DFT results

## pair of neutral V and Sb atoms in vacuum, spin-polarized (unrestricted), lowest state found
scalar-relativistic r²SCAN results
⟨S^2⟩ at 1.2 Å separation: 6.09
⟨S^2⟩ at 1.3 Å separation: 6.06
⟨S^2⟩ at 1.4 Å separation: 6.10
⟨S^2⟩ at 1.5 Å separation: 6.10
⟨S^2⟩ at 1.6 Å separation: 6.11
⟨S^2⟩ at 1.8 Å separation: 2.13

## pair of neutral K and Ca atoms in vacuum, spin-polarized (unrestricted), lowest state found
scalar-relativistic r²SCAN results
⟨S^2⟩ at 3 Å separation: 0.94
⟨S^2⟩ at 3.25 Å separation: 0.79
⟨S^2⟩ at 3.5 Å separation: 0.79
⟨S^2⟩ at 3.75 Å separation: 0.79

## pair of neutral Rh and Pd atoms in vacuum, spin-polarized (unrestricted), lowest state found
scalar-relativistic r²SCAN results
⟨S^2⟩ at 0.8 Å separation: 1.80
⟨S^2⟩ at 0.9 Å separation: 3.76
⟨S^2⟩ at 1 Å separation: 3.76
⟨S^2⟩ at 1.1 Å separation: 3.76
⟨S^2⟩ at 1.2 Å separation: 3.76
⟨S^2⟩ at 1.3 Å separation: 3.77

## pair of neutral S and I atoms in vacuum, spin-polarized (unrestricted), lowest state found
scalar-relativistic r²SCAN results
⟨S^2⟩ at 1.2 Å separation: 0.76
⟨S^2⟩ at 1.3 Å separation: 0.76
⟨S^2⟩ at 1.4 Å separation: 0.76
⟨S^2⟩ at 1.5 Å separation: 0.76
⟨S^2⟩ at 1.6 Å separation: 0.76
⟨S^2⟩ at 1.8 Å separation: 0.76

## pair of neutral Ti and Tc atoms in vacuum, spin-polarized (unrestricted), lowest state found
scalar-relativistic r²SCAN results
⟨S^2⟩ at 1.2 Å separation: 0.75
⟨S^2⟩ at 1.3 Å separation: 0.75
⟨S^2⟩ at 1.4 Å separation: 0.75
⟨S^2⟩ at 1.5 Å separation: 0.75
⟨S^2⟩ at 1.6 Å separation: 0.75
⟨S^2⟩ at 1.8 Å separation: 0.99

## pair of neutral Li and Ba atoms in vacuum, spin-polarized (unrestricted), lowest state found
scalar-relativistic r²SCAN results
⟨S^2⟩ at 0.8 Å separation: 3.76
⟨S^2⟩ at 0.9 Å separation: 3.76
⟨S^2⟩ at 1 Å separation: 3.76
⟨S^2⟩ at 1.1 Å separation: 3.76
⟨S^2⟩ at 1.2 Å separation: 3.76
⟨S^2⟩ at 1.3 Å separation: 3.76

## pair of neutral V and La atoms in vacuum, spin-polarized (unrestricted), lowest state found
scalar-relativistic r²SCAN results
⟨S^2⟩ at 0.7 Å separation: 0.00
⟨S^2⟩ at 0.8 Å separation: 0.59
⟨S^2⟩ at 0.9 Å separation: 0.00
⟨S^2⟩ at 1 Å separation: 0.00
⟨S^2⟩ at 1.1 Å separation: 0.00
⟨S^2⟩ at 1.2 Å separation: 2.01

## pair of neutral Ar and Hg atoms in vacuum, spin-polarized (unrestricted), lowest state found
scalar-relativistic r²SCAN results
⟨S^2⟩ at 0.3 Å separation: 2.01
⟨S^2⟩ at 0.35 Å separation: 2.01
⟨S^2⟩ at 0.4 Å separation: 2.01
⟨S^2⟩ at 0.45 Å separation: 2.03
⟨S^2⟩ at 0.5 Å separation: 2.01
⟨S^2⟩ at 0.6 Å separation: 2.00

## pair of neutral C and Lu atoms in vacuum, spin-polarized (unrestricted), lowest state found
scalar-relativistic r²SCAN results
⟨S^2⟩ at 0.2 Å separation: 3.75
⟨S^2⟩ at 0.25 Å separation: 1.76
⟨S^2⟩ at 0.3 Å separation: 0.75
⟨S^2⟩ at 0.35 Å separation: 0.75
⟨S^2⟩ at 0.4 Å separation: 0.75
⟨S^2⟩ at 0.45 Å separation: 0.75

## an isolated pair of neutral Se and Ag atoms, lowest electronic state found, spin-unrestricted
scalar-relativistic r²SCAN results
⟨S^2⟩ at 0.7 Å separation: 0.75
⟨S^2⟩ at 0.8 Å separation: 0.75
⟨S^2⟩ at 0.9 Å separation: 0.75
⟨S^2⟩ at 1 Å separation: 0.76
⟨S^2⟩ at 1.1 Å separation: 0.76
⟨S^2⟩ at 1.2 Å separation: 0.75

## pair of neutral Li and Sr atoms in vacuum, spin-polarized (unrestricted), lowest state found
scalar-relativistic r²SCAN results
⟨S^2⟩ at 0.1 Å separation: 3.76
⟨S^2⟩ at 0.125 Å separation: 3.76
⟨S^2⟩ at 0.15 Å separation: 3.76
⟨S^2⟩ at 0.2 Å separation: 3.76
⟨S^2⟩ at 0.25 Å separation: 3.77
⟨S^2⟩ at 0.3 Å separation: 3.77

## pair of neutral Cr and Mn atoms in vacuum, spin-polarized (unrestricted), lowest state found
scalar-relativistic r²SCAN results
⟨S^2⟩ at 1.1 Å separation: 0.76
⟨S^2⟩ at 1.2 Å separation: 0.75
⟨S^2⟩ at 1.3 Å separation: 0.89
⟨S^2⟩ at 1.4 Å separation: 1.02
⟨S^2⟩ at 1.5 Å separation: 1.54
⟨S^2⟩ at 1.6 Å separation: 2.00

## pair of neutral K and In atoms in vacuum, spin-polarized (unrestricted), lowest state found
scalar-relativistic r²SCAN results
⟨S^2⟩ at 1.2 Å separation: 2.01
⟨S^2⟩ at 1.3 Å separation: 2.01
⟨S^2⟩ at 1.4 Å separation: 2.01
⟨S^2⟩ at 1.5 Å separation: 2.01
⟨S^2⟩ at 1.6 Å separation: 2.01
⟨S^2⟩ at 1.8 Å separation: 2.01

## pair of neutral S and Mo atoms in vacuum, spin-polarized (unrestricted), lowest state found
scalar-relativistic r²SCAN results
⟨S^2⟩ at 0.2 Å separation: 2.07
⟨S^2⟩ at 0.25 Å separation: 2.07
⟨S^2⟩ at 0.3 Å separation: 2.05
⟨S^2⟩ at 0.35 Å separation: 6.00
⟨S^2⟩ at 0.4 Å separation: 0.00
⟨S^2⟩ at 0.45 Å separation: 0.00

## an isolated pair of neutral Br and Sb atoms, lowest electronic state found, spin-unrestricted
scalar-relativistic r²SCAN results
⟨S^2⟩ at 2.2 Å separation: 2.01
⟨S^2⟩ at 2.4 Å separation: 2.01

## an isolated pair of neutral Co and Tc atoms, lowest electronic state found, spin-unrestricted
scalar-relativistic r²SCAN results
⟨S^2⟩ at 1.2 Å separation: 0.59
⟨S^2⟩ at 1.3 Å separation: 0.50
⟨S^2⟩ at 1.4 Å separation: 0.48
⟨S^2⟩ at 1.5 Å separation: 6.02
⟨S^2⟩ at 1.6 Å separation: 6.03
⟨S^2⟩ at 1.8 Å separation: 6.10

## pair of neutral In and Sb atoms in vacuum, spin-polarized (unrestricted), lowest state found
scalar-relativistic r²SCAN results
⟨S^2⟩ at 2.4 Å separation: 2.01
⟨S^2⟩ at 2.6 Å separation: 2.02

## pair of neutral Ti and V atoms in vacuum, spin-polarized (unrestricted), lowest state found
scalar-relativistic r²SCAN results
⟨S^2⟩ at 0.5 Å separation: 0.76
⟨S^2⟩ at 0.6 Å separation: 0.75
⟨S^2⟩ at 0.7 Å separation: 0.75
⟨S^2⟩ at 0.8 Å separation: 0.75
⟨S^2⟩ at 0.9 Å separation: 0.75
⟨S^2⟩ at 1 Å separation: 0.75

## pair of neutral He and Cl atoms in vacuum, spin-polarized (unrestricted), lowest state found
scalar-relativistic r²SCAN results
⟨S^2⟩ at 0.25 Å separation: 0.75
⟨S^2⟩ at 0.3 Å separation: 0.75
⟨S^2⟩ at 0.35 Å separation: 0.75
⟨S^2⟩ at 0.4 Å separation: 0.75
⟨S^2⟩ at 0.45 Å separation: 0.75
⟨S^2⟩ at 0.5 Å separation: 0.75

## pair of neutral Kr and Os atoms in vacuum, spin-polarized (unrestricted), lowest state found
scalar-relativistic r²SCAN results
⟨S^2⟩ at 2.4 Å separation: 6.01
⟨S^2⟩ at 2.6 Å separation: 6.01
⟨S^2⟩ at 2.8 Å separation: 6.01
⟨S^2⟩ at 3 Å separation: 6.01
⟨S^2⟩ at 3.25 Å separation: 6.02

## pair of neutral V and Ru atoms in vacuum, spin-polarized (unrestricted), lowest state found
scalar-relativistic r²SCAN results
⟨S^2⟩ at 0.25 Å separation: 0.76
⟨S^2⟩ at 0.3 Å separation: 0.77
⟨S^2⟩ at 0.35 Å separation: 0.75
⟨S^2⟩ at 0.4 Å separation: 0.76
⟨S^2⟩ at 0.45 Å separation: 0.76
⟨S^2⟩ at 0.5 Å separation: 3.75

## pair of neutral N and Kr atoms in vacuum, spin-polarized (unrestricted), lowest state found
scalar-relativistic r²SCAN results
⟨S^2⟩ at 0.4 Å separation: 0.75
⟨S^2⟩ at 0.45 Å separation: 0.75
⟨S^2⟩ at 0.5 Å separation: 0.75
⟨S^2⟩ at 0.6 Å separation: 0.75
⟨S^2⟩ at 0.7 Å separation: 0.75
⟨S^2⟩ at 0.8 Å separation: 0.75

## pair of neutral As and Mo atoms in vacuum, spin-polarized (unrestricted), lowest state found
scalar-relativistic r²SCAN results
⟨S^2⟩ at 1.3 Å separation: 3.76
⟨S^2⟩ at 1.4 Å separation: 3.77
⟨S^2⟩ at 1.5 Å separation: 3.77
⟨S^2⟩ at 1.6 Å separation: 3.78
⟨S^2⟩ at 1.8 Å separation: 3.82
⟨S^2⟩ at 2 Å separation: 3.95

## pair of neutral F and Ba atoms in vacuum, spin-polarized (unrestricted), lowest state found
scalar-relativistic r²SCAN results
⟨S^2⟩ at 0.2 Å separation: 0.75
⟨S^2⟩ at 0.25 Å separation: 0.75
⟨S^2⟩ at 0.3 Å separation: 0.75
⟨S^2⟩ at 0.35 Å separation: 3.75
⟨S^2⟩ at 0.4 Å separation: 3.75
⟨S^2⟩ at 0.45 Å separation: 3.76